Computed values

Formula, Space group, Theory, Calculated minimum direct energy gap [eV]
KTlPb2Br6, #146, r2SCAN, 2.909